Computed values

Calculations on adsorbed IrH(PF3) on Al/Ir-terminated IrAl(110) with rev-vdW-DF2 yield a shortest Ir–Al bond length between adsorbate and surface of 2.39 Å, a shortest Ir(adsorbate)–Ir(surface) bond length of 2.73 Å, a shortest H–Ir bond length between adsorbate and surface of 1.71 Å, a d(Ir–P) in the adsorbate of 2.16 Å, a d(F–P) in the adsorbate of 1.58 Å and a d(Ir–H) in the adsorbate of 1.88 Å.
With rev-vdW-DF2, we obtain for Ir(C2H4)2(acac) adsorbed on Ir(211) precovered with 4.4 Al per nm² (1.82 nm² cell, acac: acetylacetonate) (remark: an adsorbed state may be short-lived) a shortest Ir–Al bond length between adsorbate and surface of 2.55 Å, a shortest Ir(adsorbate)–Ir(surface) bond length of 3.04 Å, a shortest C–Ir bond length between adsorbate and surface of 2.19 Å, a shortest C–Al bond length between adsorbate and surface of 2.45 Å, a shortest O–Al bond length between adsorbate and surface of 1.81 Å and a max. Ir-C bond length (adsorbate) of 2.17 Å.